dimer-reconstructed Si0.5Ge0.5(100) bearing OH on Si and H on Ge in all dimers, in an alternating left-right pattern along the row, surface Si atom (bonded to 3 Ge, and to O of the adsorbate; 2.8 Å below the adsorbate-free surface's top heavy atom) beside reacted H2O2 (split into O (on Si), OH (on Si) and H2O (with OH from the slab, with no bond to the surface)), θ = 0.82 nm⁻²
functional: r2SCAN+rVV10
remark: one random arrangement of the alloy; other products may be lower
shortest Si–Ge bond length: 2.37 Å
largest bonded Si–Ge distance: 2.39 Å
Si(surface)-O(adsorbate) bond distance: 1.67 Å